DFT results

Q: What does LDA give for neutral antisite Cu on the As sublattice in EuCuAs in P63/mmc (cell size N_atoms = 24)?
A: The average nearest-neighbor outward relaxation at the defect site is 0.012 Å and the largest displacement of a host atom is 0.030 Å.

Q: What does PBE give for a neutral Si-on-Cr antisite in Cr3Si in Pm-3n (32-atom cell)?
A: The average nearest-neighbor outward relaxation at the defect site is 0.006 Å and the largest displacement of a host atom is 0.023 Å.